At the r²SCAN+rVV10//rev-vdW-DF2 level, MoO2Cl2 adsorbate on tetragonal MoSi2(112) (Si termination) precovered with N(CH3)2 at 4.0 nm⁻² (slab cell with a surface area of 1.24 nm²) (remark: the same calculation in rev-vdW-DF2 missed its lab check on clean surfaces; the surface itself rearranges; it may split as it lands; an adsorbed state may be short-lived) shows an adsorption energy difference from the bare surface (positive if weaker) of -0.01 eV. At the RPBE//rev-vdW-DF2 level, MoCl4(ads) on O-precovered Mo(321) with an O areal density of 10.8 × 10^14 cm⁻² (slab cell with a surface area of 1.11 nm²) (remark: the same calculation in rev-vdW-DF2 missed its lab check on clean surfaces; the layer rearranges into a higher form than its reference, and a lower one may exist; it may split as it lands; an adsorbed state may be short-lived) shows an adsorption energy difference from the bare surface (positive if weaker) of 2.56 eV. According to RPBE//rev-vdW-DF2, CH2OH on the (211) surface of iridium precovered with 1.8 CH2CHCH2 species per nm² (slab cell with a surface area of 1.09 nm²) (remark: the same calculation in rev-vdW-DF2 missed its lab check on clean surfaces; an adsorbed state may be short-lived) has an adsorption energy difference from the bare surface (positive if weaker) of 0.29 eV. According to rev-vdW-DF2, Al(CH3)2* on Al3Ta(110) (Al-terminated) with 17.2 F per nm² pre-adsorbed (slab cell with a surface area of 1.4 nm²) (remark: this method missed its lab check on clean surfaces; the surface itself rearranges; the layer rearranges into a lower form than its reference; may include a further rebuilding of the surface; the layer is metastable; it binds differently on the clean surface) has an adsorption energy difference from the bare surface (positive if weaker) of -0.60 eV. According to rev-vdW-DF2, C2H5/Rh(111) with 1.9 acac nm⁻² preadsorbed (1.57 nm² cell, acac: acetylacetonate) (remark: this method missed its lab check on clean surfaces; the clean surface's cell may differ in width) has an adsorption energy difference from the bare surface (positive if weaker) of -0.05 eV. According to RPBE//rev-vdW-DF2, CH3NC(CH2)NCH3 adsorbed on Si-terminated CoSi2(111) precovered with 5.4 Cl per nm² (1.12 nm² cell) (remark: the same calculation in rev-vdW-DF2 missed its lab check on clean surfaces; the surface itself rearranges; the layer rearranges into a lower form than its reference) has an adsorption energy difference from the bare surface (positive if weaker) of -0.62 eV. At the rev-vdW-DF2 level, atomic H adsorbed on Al-terminated θ-CuAl2(001) precovered with 16.4 H per nm² (1.83 nm² cell) (remark: this method missed its lab check on clean surfaces; the surface itself rearranges; may include a further rebuilding of the surface; the clean surface's cell may differ in width) shows an adsorption energy difference from the bare surface (positive if weaker) of 0.04 eV. At the optB88-vdW//rev-vdW-DF2 level, SiH4 adsorbed on Si-terminated NiSi2(111) precovered with 13.0 Ni per nm² (1.15 nm² cell) (remark: the same calculation in rev-vdW-DF2 missed its lab check on clean surfaces; it binds differently on the clean surface) shows an adsorption energy difference from the bare surface (positive if weaker) of -1.08 eV. At the RPBE//rev-vdW-DF2 level, OOH on Ru(0001) with 1.9 chd nm⁻² preadsorbed (1.59 nm² cell, chd: 1,3-cyclohexadiene) (remark: the same calculation in rev-vdW-DF2 missed its lab check on clean surfaces; an adsorbed state may be short-lived; a bond is so stretched that an adsorbate may be little more than its pieces; includes a transfer of charge that depends on the cell, and is probably overstated; the clean surface was searched harder than the layer; the clean surface's cell may differ in width) shows an adsorption energy difference from the bare surface (positive if weaker) of 0.16 eV. According to optB88-vdW//rev-vdW-DF2, Al(CH3)3(ads) on Al3Sc(111) (Al/Sc-terminated, precovered with Cp at 3.0 × 10¹⁴ cm⁻²) (slab cell with a surface area of 2.03 nm²) (remark: the same calculation in rev-vdW-DF2 missed its lab check on clean surfaces; the surface itself rearranges; may include a further rebuilding of the surface; the clean surface's cell may differ in width; it binds differently on the clean surface) has an adsorption energy difference from the bare surface (positive if weaker) of 0.41 eV. At the optB88-vdW//rev-vdW-DF2 level, adsorbed Si2H6 on the silicon-terminated (111) surface of C54-phase TiSi2 already bearing 15.4 fluorine adatoms per square nanometer (slab cell with a surface area of 1.36 nm²) (remark: the same calculation in rev-vdW-DF2 missed its lab check on clean surfaces; the surface itself rearranges; the layer rearranges into a lower form than its reference; it may split as it lands; an adsorbed state may be short-lived; the layer has a lower arrangement that the search missed; may include a further rebuilding of the surface; it binds differently on the clean surface) shows an adsorption energy difference from the bare surface (positive if weaker) of 0.07 eV. According to RPBE//rev-vdW-DF2, SiH4 on Ni-terminated δ-Ni2Si(100) (b < a < c setting) with 13.4 Si nm⁻² preadsorbed (slab cell with a surface area of 1.05 nm²) (remark: the same calculation in rev-vdW-DF2 missed its lab check on clean surfaces; it binds differently on the clean surface) has an adsorption energy difference from the bare surface (positive if weaker) of 1.24 eV.